amorphous InGaZnO₄ cooled from the melt at 270 K/ps, Zn atom (bonded to 4 O; 3.52 Å from the defect) at an O vacancy holding one H (charge +1; as H on metal; the missing O was bonded to 1 In and 3 Zn; nearest metals Zn at 1.9 Å, Zn at 2.3 Å, In at 2.6 Å, Zn at 2.9 Å and Ga at 3.2 Å)
functional: HSE06 on r²SCAN geometries
remark: such values missed their lab check; a learned potential made the glass; includes a lasting rearrangement of the glass
⁶⁷Zn quadrupolar coupling constant C_Q: -9.4 MHz